PBEsol gives BaCu (space group P6<sub>3</sub>/mmc) (remark: doubtful: the average over energy may be far from the value at the Fermi level itself, and can even change the other way) a density of states within about 0.4 eV of the Fermi level of 0.776 states/eV per atom. PBEsol gives a neutral Ag-on-Cu antisite (Ag<sub>Cu</sub>) (next to 2 Ag, 4 Al and 6 Pt) in AgAl<sub>3</sub>Cu<sub>3</sub>Pt<sub>5</sub> (space group P2/m) (24 atoms/cell) a density of states within about 0.4 eV of the Fermi level of 0.218 states/eV per atom. r2SCAN gives a N-for-O substitution (N<sub>O</sub>) (next to 2 Ta) in O<sub>6</sub>Pb<sub>2</sub>TaZr (space group P4/mmm) (dopant: N, 8.33%) a density of states within about 0.4 eV of the Fermi level of 0.350 states/eV per atom. PBE predicts that a Li-for-Cu substitution (Li<sub>Cu</sub>) (next to 9 Cu and 3 Ni) in AgCu<sub>2</sub>Ni (space group P2<sub>1</sub>/m) (dopant: Li, 12.5%) has a density of states within about 0.4 eV of the Fermi level of 0.577 states/eV per atom. revTPSS predicts that a neutral Ta-site vacancy (V<sub>Ta</sub>) (site 1 of 2) in CTa (space group P6<sub>3</sub>mc) (32 atoms/cell) has a density of states within about 0.4 eV of the Fermi level of 0.376 states/eV per atom. WC predicts that NbRu<sub>2</sub>Ti (space group P4/mmm) has a density of states within about 0.4 eV of the Fermi level of 0.826 states/eV per atom. MS2 predicts that W3VS4Se4 (space group P-6m2) has a density of states within about 0.4 eV of the Fermi level of 0.177 states/eV per atom, a spin polarisation near the Fermi level of -29.60 % and a largest spin moment on one atom of 0.810 μB. PBEsol predicts that Ag substituting for Cd in Li2AuCd (space group Fm-3m) (1 in 8) has a density of states within about 0.4 eV of the Fermi level of 0.285 states/eV per atom. r2SCAN gives Al<sub>2</sub>ILa<sub>2</sub> (space group P6<sub>3</sub>/mmc) a density of states within about 0.4 eV of the Fermi level of 0.419 states/eV per atom. PBE+D3 predicts that a Se-for-Sb substitution (Se<sub>Sb</sub>) (next to 1 Cd and 3 Sn) in CdSb<sub>2</sub>Sn (space group R3m) (1 out of 14) has a density of states within about 0.4 eV of the Fermi level of 0.283 states/eV per atom. PBEsol predicts that AgAs<sub>4</sub>Co (space group P2<sub>1</sub>/c) has a density of states within about 0.4 eV of the Fermi level of 0.473 states/eV per atom. Measurements on Fe0.5Ni0.5 (alloy, Fm-3m) find an ordered moment of 2.54 μB (single crystal, for Fe, 300 K, disordered, neutron scattering). WC predicts that FeNi (space group Pm-3m) has a density of states within about 0.4 eV of the Fermi level of 1.463 states/eV per atom, a spin polarisation near the Fermi level of -79.08 % and a largest spin moment on one atom of 2.833 μB. LAK predicts that a Ba-for-Sr substitution (Ba<sub>Sr</sub>) in C15 Pd<sub>2</sub>Sr (dopant: Ba, 25%) has a density of states within about 0.4 eV of the Fermi level of 0.351 states/eV per atom. LDA predicts that a Zn-for-Si substitution (Zn<sub>Si</sub>) in Si<sub>2</sub>V (space group P3<sub>1</sub>12) (1 out of 18) has a density of states within about 0.4 eV of the Fermi level of 0.449 states/eV per atom. PBEsol predicts that a neutral Se-site vacancy (V<sub>Se</sub>) in Cd<sub>3</sub>SeTe<sub>2</sub> (space group C2) (24 atoms/cell) has a density of states within about 0.4 eV of the Fermi level of 0.039 states/eV per atom. r2SCAN gives C<sub>3</sub>GePb<sub>2</sub>Si<sub>2</sub> (space group Fmm2) a density of states within about 0.4 eV of the Fermi level of 0.280 states/eV per atom. PBEsol predicts that a neutral Co-on-Ni antisite (Co<sub>Ni</sub>) in Co<sub>2</sub>Fe<sub>3</sub>Ni (space group P4/mmm) (24 atoms/cell) has a density of states within about 0.4 eV of the Fermi level of 1.012 states/eV per atom, a spin polarisation near the Fermi level of -69.05 %, a net spin moment of the cell of 50.09 μB and a largest spin moment on one atom of 2.704 μB. PBEsol gives a neutral Ti-on-In antisite (Ti<sub>In</sub>) in InN<sub>4</sub>Ti<sub>3</sub> (space group Pm-3m) (32 atoms/cell) a density of states within about 0.4 eV of the Fermi level of 0.389 states/eV per atom. r2SCAN gives F substituting for N (site 1 of 2) in Hf3CN2 (space group C2/c) (1 in 12) a density of states within about 0.4 eV of the Fermi level of 0.239 states/eV per atom. optB88-vdW gives a Br-for-Se substitution (Br<sub>Se</sub>) (site 1 of 3) in PdSeTe (space group P3m1) (1 out of 12) a density of states within about 0.4 eV of the Fermi level of 0.480 states/eV per atom. PBE predicts that a Bi-for-Si substitution (Bi<sub>Si</sub>) in NiSi<sub>2</sub> (space group Fm-3m) (dopant: Bi, 6.25%) has a density of states within about 0.4 eV of the Fermi level of 0.300 states/eV per atom. PBE predicts that orthorhombic PtSi (space group Pnma) has a density of states within about 0.4 eV of the Fermi level of 0.251 states/eV per atom. PBE gives Ge<sub>6</sub>PbSi<sub>4</sub>Sn (space group Pm) a density of states within about 0.4 eV of the Fermi level of 0.063 states/eV per atom. LDA gives Zn substituting for Cu in CuZr2 (space group I4/mmm) (1 in 9) a density of states within about 0.4 eV of the Fermi level of 0.731 states/eV per atom. r2SCAN gives AlIr<sub>2</sub>Si<sub>2</sub> (space group P-3m1) a density of states within about 0.4 eV of the Fermi level of 0.210 states/eV per atom. PBE+D3(BJ) gives a Bi-for-Ti substitution (Bi<sub>Ti</sub>) in MoS<sub>3</sub>SeTi (space group P3m1) (1 out of 4) a density of states within about 0.4 eV of the Fermi level of 0.308 states/eV per atom. SCAN gives BiSb<sub>3</sub>V<sub>6</sub> (space group R3m) a density of states within about 0.4 eV of the Fermi level of 0.759 states/eV per atom. PBE predicts that a neutral B vacancy in RuAl2B6 (space group R-3m) (36-atom cell) has a density of states within about 0.4 eV of the Fermi level of 0.249 states/eV per atom. PBE gives Hf<sub>2</sub>N<sub>3</sub>Zr<sub>2</sub> (space group R3m) (remark: doubtful) a density of states within about 0.4 eV of the Fermi level of 0.445 states/eV per atom. vdW-DF-C09 predicts that a neutral Co-on-Ti antisite (Co<sub>Ti</sub>) in CoSiTi (space group P31m) (27 atoms/cell) has a density of states within about 0.4 eV of the Fermi level of 0.744 states/eV per atom. PBE+SOC gives Ga substituting for Si in NbSiC2 (space group P63mc) (25% Ga) a density of states within about 0.4 eV of the Fermi level of 0.336 states/eV per atom. PBE predicts that In substituting for Mg (site 1 of 2) in Mg4Ag5Cd (space group P4/mmm) (12.5% In) has a density of states within about 0.4 eV of the Fermi level of 0.271 states/eV per atom.